anatase-type TiO₂ containing 1 oxygen vacancy and 1 Ti-site Ca for every 12 formula units, lowest-energy configuration found, relaxed at zero stress, space group Cm, ideal anatase axes a ≤ b, single domain, clamped, 0 K / PBEsol (remark: the same calculation in r2SCAN+rVV10 missed its lab check) / dielectric constant along b between fields of ±1 MV/cm: 59.9 / induced polarisation along the b axis at 1 MV/cm: 5.22 μC cm⁻² / stored energy density ∫E dP from 0 to 1 MV/cm along b: 2.56 J/cm³
geminal-silanol-terminated α-quartz SiO₂(0001) (9.7 OH nm⁻²), etch step (*O)SiF3 + HBr(g) → *OH + SiBrF3(g) (HBr breaking the last Si-O back bond; once the site has reacted with 1 HF), 1.44 nm² supercell / r2SCAN+rVV10 / highest occupied orbital energy ε_HOMO of the slab relative to E_vac (post-step, any volatile product removed): -8.12 eV / lowest unoccupied energy level of the slab relative to vacuum after the reaction step and removal of any gaseous product: -1.88 eV / change in perpendicular dipole moment per cell from the starting surface to the end of the step (positive towards the vacuum, any evolved gas removed): 0.05 e Å
cubic Mo [Im3̄m, cubic], Ni on Mo's site at the 1/2⟨111⟩ edge dislocation, b = 1/2⟨111⟩, ξ ∥ ⟨112⟩, (110) glide plane, defect repeated periodically every 7.7 Å along the line / RPBE on PBEsol geometries (remark: the same calculation in r2SCAN missed its lab check in other metals) / binding energy to the dislocation (positive = attractive): 1.36 eV
H₂O on Si(111) terminated by one F atom per surface Si atom, adsorbed as the whole molecule, 0.87 per square nanometre / ωB97M-V//r2SCAN+rVV10 (remark: not checked against measurements; an idealized termination) / energy of adsorption, negative when adsorption is favorable: -0.31 eV
cubic NiSi₂ [Fm3̄m, cubic], free-standing 4.97 nm thick (111) film, 48 atomic planes, both surfaces ending in Si 0.78 Å above the adjacent Ni plane as cut / PBEsol on rescaled r2SCAN geometries (remark: not checked against measurements) / excess energy with respect to bulk at 0 K: 0.040 eV per atom / energy relative to bulk, normalised to the nominal surface area (T = 0 K): 1.23 J m-2
bare Ru(0001), H2O adsorbed on a full inhibitor layer of butanal (bound by butanal → C4H7O* + ½ H2; 3.8 per nm²), 1.57 nm² cell / transition-state theory on r2SCAN+rVV10 (remark: this method missed its lab check on layers' densities and losses; includes a rearrangement of the surface) / Arrhenius E_des for intact molecular desorption at 250 °C: 0.47 eV / log10 of the prefactor of molecular desorption in s⁻¹ at 250 °C: 16.8 / log10[k_des,mol (s⁻¹)] at 150 °C: 11.2 / log10[k_des,mol (s⁻¹)] at 250 °C: 12.3 / log10[k_des,mol (s⁻¹)] at 350 °C: 13.0
hydroxylated wurtzite ZnO(0001), with 5.6 bridging OH per nm², surface Zn atom (bonded to 4 O; 1.3 Å below the adsorbate-free surface's top heavy atom; one of 4 alike) beside reacted InMe3 (split into C2H6In (on O) and CH3 (on Zn)), coverage 0.92 per nm² / r2SCAN ΔSCF on r2SCAN+rVV10 geometries (remark: its lab check passed, but had no case like this; the slab has an unscreened polarization field; other products may be lower) / final-state term of ΔEB(Zn 2p3/2) relative to the substrate peak: 0.19 eV
a-SiO₂ with OH:Si = 1:6 (Si₃₆O₇₅H₆ cell), reaction Si-O + H2O → Si-OH + H-O of one molecule with one Si-O bond, single typical site, bond length 1.61 Å, target Si coordination: 4 O, leaving O coordination: 2 Si, bond angle at O: 171°, evaluated for the reaction product / r2SCAN+rVV10 (remark: the glass is a bond-switching model) / Bader atomic charge Q of the attacked silicon centre: 3.26 e / Bader effective charge of the departing O atom: -1.46 e / Bader effective charge of the O atom originating from the molecule: -1.44 e / atoms-in-molecules (AIM) net charge of the transferred hydrogen: 0.66 e
a free-standing (100) film of 6 cation layers cut from α-PbO2-type (Pbcn) SnO2, indexed on a 4.7 × 5.7 × 5.2 Å cell, bare / one-shot HSE06 on r2SCAN+rVV10 orbitals and geometries (remark: not checked against measurements; a one-shot gap may be too wide; the k-mesh can miss a band edge) / mean of the top- and bottom-surface EAs: 6.42 eV / calculated band gap (counting any surface states): 2.7 eV
one Si dopant at a first-layer W lattice site of the W(100) slab / RPBE on rescaled rev-vdW-DF2 geometries (remark: the same calculation in rev-vdW-DF2 missed its lab check on pure metals) / E_sub (Si replacing W, solid Si and W as references): -1.52 eV / energy of segregation from the corresponding site 4.6 Å deep to this site (negative if favorable): -2.40 eV
amorphous InGaO_x (In/Ga = 1/1), O atom (bonded to 1 In and 2 Ga at 1.86 to 2.15 Å), sample 3, generated by quenching, no defect introduced / HSE06 on r2SCAN geometries (remark: such values missed their lab check; a learned potential made the glass) / C_Q(¹⁷O): 5.04 MHz
the gas-phase reaction Si(CH3)3(NHSi(CH3)3) + Si(OH)3(Si(OH)3) → Si(CH3)3(Si(OH)3) + Si(CH3)3(NHSi(OH)3), second reactant: a molecular model of an oxygen vacancy, which is an Si-Si bond; surface modeled: silica / ωB97M-V//ωB97X-D3(BJ) / Eckart tunneling correction factor for the highest transition state at 100 °C: 1 / Eckart tunneling correction factor for the highest transition state at 200 °C: 1 / Eckart tunneling correction factor for the highest transition state at 300 °C: 1 / Eckart tunneling correction factor for the highest transition state at 400 °C: 1
reaction Ti(CH3)2Cp2* → Ti(cyclo[CCHCHCHCH])(CH3)2(Cp)* + H* on Si-terminated C54-TiSi2(111) precovered with 17.6 Ti per nm², 1.82 nm² surface supercell / rev-vdW-DF2 (remark: the program warned about an electronic state; the barrier may be too low, as DFT didn't follow the whole path) / C–H distance in the transition state, breaking bond: 1.44 Å / magnitude of the TS imaginary frequency with the slab atoms held fixed: 941 cm-1 / Bader charge on the adsorbate in the transition state (net): -2.84 e / change in forward activation energy on including zero-point energy: -0.09 eV
porous organosilicate glass (SiCOH) with two methyl groups to three Si (modelled as Si27C18O45H54), reaction Si-CH3 + H2 → Si-H + CH4 of one molecule with one Si-CH3 bond, at one 1.83 Å bond picked as typical, with the attacked Si bonded to 3 O and 1 C, and the leaving C to 3 H and 1 Si at angles of 110°, 110° and 112° to the bond / r2SCAN on r2SCAN+rVV10 geometries (remark: not checked against measurements; the glass is a bond-switching model) / pre-reactive complex energy relative to the separated reactants (free molecule and empty glass): -0.02 eV
amorphous Ga₂O₃ (a-Ga₂O₃), Ga atom (neighbours O at 1.90, 1.91 and 1.91 Å; H at 2.13 Å; nearest metal Ga at 2.96 Å; 1.97 Å from the defect) with the most spin in its sphere at an O vacancy holding one H (charge 0; as H on metal; the missing O was bonded to 3 Ga; nearest metals Ga at 1.8 Å, Ga at 2.0 Å, Ga at 2.2 Å, Ga at 3.2 Å and Ga at 3.3 Å) / HSE06 on r2SCAN geometries (remark: not checked against measurements; a learned potential made the glass; this method's Ga and In couplings were 30 to 70% too small in two measured radicals; the isotropic part lacks core polarization; this form is never the stable one in HSE06) / isotropic hyperfine parameter for ⁶⁹Ga: 4727 MHz / ⁶⁹Ga hyperfine tensor principal component with the smallest absolute value: 4653 MHz / intermediate-magnitude principal component of the gallium-69 hyperfine interaction: 4653 MHz / principal value of A(⁶⁹Ga) with the largest magnitude: 4876 MHz
amorphous Al₂O₃ with 7.2 OH/nm², reaction O-[C4H12NSi]* + Hf(NMe2)4 → O-Hf(NMe2)3* + [C4H12NSi]NMe2 (Hf(NMe2)4 = tetrakis(dimethylamido)hafnium) at a full inhibitor layer of bis(dimethylamino)dimethylsilane (bound by SiMe2(NMe2)2 + H* → SiC4H12N* + C2H7N; 1.8 per nm²), 1.11 nm² surface unit cell, gas-phase pressure of 10 Pa / transition-state theory on r2SCAN+rVV10 (remark: not checked against measurements; from a constrained structure, not a true saddle; one patch of a glass that a learned potential made; the slab has a lower form; with estimated vibrations) / log₁₀ of the net reaction rate per surface site (s⁻¹) at 150 °C, side reactions ignored: -24.1 / log₁₀ of the net reaction rate per surface site (s⁻¹) at 250 °C, side reactions ignored: -20.9 / log₁₀ of the net reaction rate per surface site (s⁻¹) at 350 °C, side reactions ignored: -18.6